HSE06 gives a (110) slab of AgP3O8 (space group C2/m, No. 12) (8.2 Å thick film) an ionisation energy of 7.55 eV.
r2SCAN gives Al5P2Sb3 (space group I-4m2) a hole eff. mass (directional harmonic avg.) of 0.253 m_0.
PBEsol predicts that calcium hydride (CaH2) (space group Fm-3m, No. 225) has a reflectivity R(λ = 589 nm) of 14.12 %, a n at 589 nm of 2.204, a k at 589 nm of 0.001, a n at 193 nm of 1.901 and a k at 193 nm of 0.894.
PBEsol gives chromium substituting for vanadium (Cr_V) in A15 V3Au (substitution level 1/24) a DOS near EF (about ±0.4 eV) of 1.369 states/eV per atom, a spin polarization near the Fermi level of 1.32 % and a largest local spin magnetic moment μ_spin of 1.132 Bohr magnetons.
r2SCAN gives germanium substituting for niobium (GeNb) in niobium tetratelluride (NbTe4) (space group C2/c, No. 15) (substitution level 1/6) (remark: doubtful) a ΔE_sub of 2.91 eV.
r2SCAN+D3(BJ)-ATM predicts that magnesium substituting for thallium (MgTl) in HgTl2SnI4 (space group C2/m, No. 12) (x_Mg = 25%) (remark: doubtful: the cells may differ in a second way, such as a distortion that only some of them made, so their differences needn't come from the stated change) has a total spin magnetic moment of the cell of 1 Bohr magnetons and a largest local spin magnetic moment μ_spin of 0.338 Bohr magnetons.
r2SCAN predicts that neutral aluminum on the gallium site (AlGa) (site 3 of 5) in Ga7AlSb8 (space group Pmm2, No. 25) (32 atoms/cell) has a theoretical largest Eg near the Fermi energy of 0.637 eV and a theoretical HOMO-LUMO gap of 0.637 eV.
r2SCAN gives NiGaF6 (space group R-3, No. 148) an average volume per atom of 11.4 A^3/atom.
PBEsol predicts that the (110) surface of CoNi3 (space group P4/mmm) (6.9 Å film) has a workfunction of 4.95 eV.
LDA predicts that La2Pt4CuSi3 (space group C222, No. 21) has a DOS near EF (about ±0.4 eV) of 0.542 states/eV per atom.
r2SCAN predicts that Bi substituting for Ir (12-fold site) in Ir3Si (space group I4/mcm) (1 in 24) has a DOS near EF (about ±0.4 eV) of 0.478 states/eV per atom.
HSE06 predicts that neutral copper on the tin site (CuSn) in CuSn2GaO4 (space group C2/m, No. 12) (32 atoms/cell) has a theoretical HOMO-LUMO gap of 1.260 eV, a total spin magnetic moment of the cell of 1 Bohr magnetons and a largest local spin magnetic moment μ_spin of 0.705 Bohr magnetons.